compound; space group; method; remark; result
CsAuTe; Cmcm; r²SCAN+rVV10; -; directionally averaged hole effective mass (harmonic mean) 0.632 m_e
KRbLaBiSe4; P2/m; vdW-DF3-opt1; doubtful; directionally averaged hole effective mass (harmonic mean) 0.845 m_e
Rb₂K₂Ag₂AsP; Pm; DFT (PBEsol); doubtful: two programs disagree under PBEsol; directionally averaged hole effective mass (harmonic mean) 2.630 m_e
LiCu3O2; P2; DFT (PBEsol); -; "directionally averaged hole effective mass (harmonic mean) 0.578 m_e; Voigt–Reuss–Hill shear modulus 9.86 GPa; E_VRH 28.54 GPa; ν_VRH 0.447; longitudinal acoustic velocity (polycrystalline average) 4.470 km s⁻¹"